{"compound": "bilayer of GaSe-type Ga2SSe (Se-Ga-Ga-S from the bottom) on ZrS2 with its upper layer shifted 7/12 of the cell's long diagonal from AbC CbbC stacking", "system": "letters from the bottom, anions uppercase, strained to a common lattice, AbC AccA reached at 1/3", "method": "r²SCAN+rVV10", "remark": "not checked against measurements", "energy relative to AbC AccA stacking [meV per unit cell]": 18.64, "vdW gap d_vdW (atomic plane to atomic plane) [Å]": 3.264, "dipole potential step (upper vacuum relative to lower vacuum) [mV]": -184.5}
{"compound": "an antiparallel bilayer of GaSe-type InS on ZrSe2 midway between AbC AccA and AbC BaaB stacking", "system": "sites lettered from the bottom, anions in capitals, strained to a common lattice", "method": "r²SCAN+rVV10", "remark": "not checked against measurements", "energy relative to AbC AccA stacking [meV per unit cell]": 21.03, "vdW gap d_vdW (atomic plane to atomic plane) [Å]": 3.209, "dipole potential step (upper vacuum relative to lower vacuum) [mV]": -7.4}
{"compound": "antiparallel bilayer of GaSe-type AlSe on ZrS2 in AbC CbbC stacking", "system": "registry given bottom first, anions in caps, strained to a shared lattice constant a", "method": "r²SCAN+rVV10", "remark": "not checked against measurements", "energy relative to AbC AccA stacking [meV per unit cell]": 66.24, "vdW gap d_vdW (atomic plane to atomic plane) [Å]": 3.733, "dipole potential step (upper vacuum relative to lower vacuum) [mV]": 155.1}